interstitial hydrogen near the interface between amorphous HfO2 and the underlying amorphous InGa3Zn2O8, 3.4 Å into the amorphous HfO2 from interface 2, bonded to 1 O at charge +1, bonded to 2 Hf at charge -1 | HSE06 hybrid DFT (remark: one site in one model; one charge is only metastable; this method missed its lab check; includes rebonding) | vertical CTL (0 → +1) referenced to the VBM of a-InGa3Zn2O8 0.80 eV | E_relax after vertical transition (0 → +1) 4.47 eV | offset ΔQ of the potential energy minima in the configuration coordinate diagram, +1/0 4.8 amu^½ Å
interstitial oxygen near the interface between amorphous Al2O3 and the underlying amorphous InGa3Zn2O8, 6.4 Å into the amorphous InGa3Zn2O8 from interface 2, bonded to 1 O at charge +2, bonded to 1 Ga + 2 In + 1 Zn at charge -2 | HSE06 hybrid DFT (remark: one site in one model; a metastable level; the defect moves or rebonds away from this site; this method missed its lab check) | vertical CTL (-1 → -2) referenced to the VBM of a-InGa3Zn2O8 2.39 eV | E_relax after vertical transition (-1 → -2) 1.36 eV | offset ΔQ of the potential energy minima in the configuration coordinate diagram, -1/-2 4.5 amu^½ Å